First-principles data

bare a-InGaZnO4 surface, surface Zn atom (bonded to H and 3 O; 1.6 Å below the adsorbate-free surface's top heavy atom) beside intact adsorbed SiH3(NiPr2), coverage 0.86 per nm² / PBEsol ΔSCF on r2SCAN+rVV10 geometries (remark: its lab check passed, but had no case like this; one small patch, and a learned potential made the glass; partly dissociated, with a bond stretched by over 18%; at best metastable, as a reacted form is lower; a bond of the surface opens) / XPS chemical shift of Zn 2p3/2 from the substrate component 0.13 eV
hydroxylated wurtzite ZnO(0001), with 5.6 bridging OH per nm², surface Zn atom (bonded to 5 O; 1.1 Å below the adsorbate-free surface's top heavy atom; one of 2 alike) beside intact adsorbed MeOH, coverage 0.92 per nm² / PBEsol ΔSCF on r2SCAN+rVV10 geometries (remark: the slab has an unscreened polarization field; the slab's own field lowers the top's lines by roughly 0.2 eV against the substrate's; a bond of the surface opens) / XPS chemical shift of Zn 2p3/2 from the substrate component 0.15 eV